DFT results

α-Al2O3 (space group R-3c), Nb on Al's site, charge -1, spin 3/2, about C3 symmetry, nucleus: Al with 6 O at 1.87 to 1.98 Å, 2.68 Å from the atom with the most spin; DD-PBE0 on HSE06 geometries; ²⁷Al quadrupolar coupling constant: 1.97 MHz; net unpaired spin inside the atomic Voronoi polyhedron: 0.015 electrons
AlN, substitutional Li on the Al site neighboring substitutional Mg on the Al site, charge -1, spin 1, about Cs symmetry, nucleus: Al with 4 N at 1.85 to 1.91 Å, 1.85 Å from the atom with the most spin, mean of 2 alike; r2SCAN on HSE06 geometries; ²⁷Al quadrupolar coupling constant: 4.37 MHz; net unpaired spin inside the atomic Voronoi polyhedron: -0.003 electrons